First-principles data

Formula; Symmetry; Functional; Atomic volume [Å3/atom]
Cs2Na2Mg4Sb3As; I4mm; optPBE-vdW; 33